Simulation summary

Within optPBE-vdW, the (112̄0) surface plane of Mg₂Pd₃Sn₂ (R3m) (4.5 Å thick film) is found to have an electron work function of 4.21 eV.